Simulation summary

| Crystal | Symmetry | System | Theory | Remark | Result |
|---|---|---|---|---|---|
| 2H-WS2 | P63/mmc | As on W's site | r2SCAN+rVV10 | - | Bader charge of the As atom (defect charge 0) 0.78 e; Bader charge of the As atom (defect charge -1) 0.80 e |
| zincblende zinc sulfide | - | As-for-S substitution (As_S) | r²SCAN | - | Bader charge of the As atom (defect charge -1) -0.86 e |
| boron carbide | Cm | interstitial As atom (Asᵢ) | r²SCAN | - | Bader charge of the As atom (defect charge -1) -0.51 e; Bader charge of the As atom (defect charge -3) -0.11 e |
| cuprite (cuprous oxide) | - | As-for-Cu substitution (As_Cu) | r²SCAN | this charge state isn't settled | Bader charge of the As atom (defect charge +2) 0.63 e |
| PZT 50/50 | R3m | interstitial As atom (Asᵢ) | r²SCAN | - | Bader charge of the As atom (defect charge +5) 2.24 e; Bader charge of the As atom (defect charge +3) 1.43 e; Bader charge of the As atom (defect charge +2) 1.13 e; Bader charge of the As atom (defect charge +1) 0.81 e; Bader charge of the As atom (defect charge -1) -0.09 e |
| GeSi₃ | P-4m2 | As-for-Ge substitution (As_Ge), atomically ordered alloy | r²SCAN | may be far off, from a poor partition | Bader charge of the As atom (defect charge +1) -1.20 e; Bader charge of the As atom (defect charge 0) -1.08 e |
| MgZnO₂ | Pmc2₁ | As-for-Zn substitution (As_Zn), atomically ordered alloy | r²SCAN | - | Bader charge of the As atom (defect charge +3) 2.80 e; Bader charge of the As atom (defect charge +1) 1.72 e |
| α-Ga2O3 | R-3c | interstitial As | r²SCAN | the guest may have taken a host atom's site | Bader charge of the As atom (defect charge +5) 2.86 e |